Calculated properties

We ran DFT-PBEsol on ScZrSi [P4/nmm] and found that its incompressibility is 98 GPa.

We ran SevenNet-l3i5 (machine-learned potential) on La4Rh4InGa [C2/m] and found that its VRH shear modulus G is 14.92 GPa, its VRH Young's modulus is 42.03 GPa, its maximum phonon frequency at Γ (simulation cell) is 215.6 cm^-1, its Voigt-Reuss-Hill Poisson ratio ν_VRH is 0.409, its speed of sound (longitudinal, polycrystalline) is 3.413 km/s and its v_t (polycrystal) is 1.341 km/s.

We ran DFT (r2SCAN) on a neutral Pt antisite on the Bi site in Pt5InBi [P4/mmm] (28-atom supercell) and found that its electronic density of states near the Fermi level (within about 0.4 eV) is 0.573 states/eV per atom.

We ran hybrid DFT (HSE06) on Ga5PAs3Sb [Imm2] and found that its calculated lowest direct bandgap is 1.124 eV and its hole effective mass m_h* harmonically averaged over directions is 0.150 m_e.

We ran MVS on Sc2Mn3Al [R-3m] and found that its electronic density of states near the Fermi level (within about 0.4 eV) is 0.904 states/eV per atom.

We ran DFT (r2SCAN) on Ag10Au2AlSn3 [Pmm2] (dopants far apart) and found that its pair association energy (negative favors association) is 0.146 eV.

When Ta replacing W (site 5 of 5) in W5MoIr5Cu [Pm] (1 out of 10) is calculated with r2SCAN+SOC (remark: doubtful: it includes the strain energy of another functional's geometry), the energy of substitution is -0.66 eV.

We ran DFT-PBEsol on BaBi2O6(11-20) surface [P-31m] (11.2-Å-thick slab) and found that its electron affinity χ is 5.93 eV.

We ran DFT-PBEsol on Pd4Au3Sn(100) surface [I4/mmm] (6.3-Å-thick slab) and found that its electronic density of states near the Fermi level (within about 0.2 eV) is 0.365 states/eV per atom.

We ran TM on CuPtSb [F-43m] and found that its electronic density of states near the Fermi level (within about 0.4 eV) is 0.485 states/eV per atom.

We ran DFT (r2SCAN) on a neutral Ca vacancy defect in CaPtN [P4_2/mmc] (24-atom supercell) (remark: doubtful) and found that its electronic density of states near the Fermi level (within about 0.4 eV) is 0.307 states/eV per atom.

We ran PET-MAD-S 1.6 (machine-learned potential) on Cs2TaBr4I2 [I4/mmm] and found that its heat of formation is -1.53 eV per atom.